Within LDA on r²SCAN+rVV10 geometries, a free-standing (101) slab of polar orthorhombic (Pca21) ZrO2 with 8 cation layers (polar c axis, 1×2 supercell, 3 F⁻ adsorbed on the positive surface and as many O replaced by F on the negative surface per 74 Å² cell) (remark: not checked against measurements) is found to have an energy of the crystal that it was cut from relative to the bulk monoclinic (P21/c) phase of 40.1 meV per cation and a vacuum level at the polarization's positive face minus that at its negative face of 1.08 eV.

Within LDA on r²SCAN+rVV10 geometries, a free-standing (111) slab of polar orthorhombic (Pca21) HfO2 with 4 cation layers (polar c axis, bare surfaces) (remark: not checked against measurements) is found to have an energy of the crystal that it was cut from relative to the bulk monoclinic (P21/c) phase of 48.6 meV per cation and a vacuum level at the polarization's positive face minus that at its negative face of -1.60 eV.

Within LDA on r²SCAN+rVV10 geometries, a free-standing (101) slab of polar orthorhombic (Pca21) Hf0.5Zr0.5O2 with 6 cation layers (bare faces, alternately stacked Hf and Zr planes, polar direction parallel to c) (remark: not checked against measurements) is found to have an energy of the crystal that it was cut from relative to the bulk monoclinic (P21/c) phase of 43.3 meV per cation and a vacuum level at the polarization's positive face minus that at its negative face of -0.81 eV.